First-principles data

* BaCeO3 in the ilmenite (FeTiO3-type) structure, cell relaxed at zero pressure: r2SCAN+rVV10 (remark: not checked against measurements; the ilmenite-type cell's phonons weren't tested) energy relative to perovskite 411.6 meV per formula unit
* 4H hexagonal BaSnO3, stress-free: PBEsol (remark: not checked against measurements; the 4H hexagonal cell's phonons weren't tested) energy relative to perovskite 341.8 meV per formula unit
* ilmenite-type BiScO3, stress-free: r2SCAN+rVV10 (remark: not checked against measurements; the ilmenite-type cell's phonons weren't tested) energy relative to perovskite 310.4 meV per formula unit
* NdAlO3 in the ilmenite (FeTiO3-type) structure, cell relaxed at zero pressure: HSE06 on r2SCAN+rVV10 geometries (remark: not checked against measurements; the ilmenite-type cell's phonons weren't tested) energy relative to perovskite 1281.2 meV per formula unit
* 4H hexagonal LaYbO3, stress-free: HSE06 on r2SCAN+rVV10 geometries (remark: not checked against measurements; the 4H hexagonal cell is probably only metastable; the 4H hexagonal cell's phonons weren't tested) energy relative to perovskite 561.8 meV per formula unit
* GdScO3 in the ilmenite (FeTiO3-type) structure, cell relaxed at zero pressure: PBEsol (remark: not checked against measurements; the ilmenite-type cell's phonons weren't tested) energy relative to perovskite 343.8 meV per formula unit
* 4H phase of PbTiO3, cell relaxed at zero pressure: PBEsol (remark: not checked against measurements; functionals give different forms of the perovskite cell; functionals give different forms of the 4H hexagonal cell; the 4H hexagonal cell's phonons weren't tested) energy relative to perovskite 261.1 meV per formula unit
* defect pyrochlore SrZrO3, cell relaxed at zero pressure: r2SCAN+rVV10 (remark: not checked against measurements; the defect-pyrochlore cell's phonons weren't tested) energy relative to perovskite 1620.4 meV per formula unit
* CdHfO3 in the ilmenite (FeTiO3-type) structure, cell relaxed at zero pressure: LDA (remark: not checked against measurements; the ilmenite-type cell's phonons weren't tested) energy relative to perovskite 31.2 meV per formula unit
* 4H phase of AgNbO3, cell relaxed at zero pressure: HSE06 on r2SCAN+rVV10 geometries (remark: not checked against measurements; the 4H hexagonal cell's phonons weren't tested) energy relative to perovskite 275.6 meV per formula unit
* defect pyrochlore SrTiO3, cell relaxed at zero pressure: r2SCAN+rVV10 (remark: not checked against measurements; the defect-pyrochlore cell's phonons weren't tested) energy relative to perovskite 2058.0 meV per formula unit
* SrGeO3 in the ilmenite (FeTiO3-type) structure, cell relaxed at zero pressure: r2SCAN+rVV10 (remark: not checked against measurements; the ilmenite-type cell's phonons weren't tested) energy relative to perovskite 505.9 meV per formula unit
* CaTiO3 in the ilmenite (FeTiO3-type) structure, cell relaxed at zero pressure: r2SCAN+rVV10 (remark: not checked against measurements; the ilmenite-type cell's phonons weren't tested) energy relative to perovskite 295.0 meV per formula unit
* 4H phase of LaErO3, cell relaxed at zero pressure: LDA (remark: not checked against measurements; the 4H hexagonal cell is probably only metastable; the 4H hexagonal cell is partly reconstructed; the 4H hexagonal cell's phonons weren't tested) energy relative to perovskite 349.2 meV per formula unit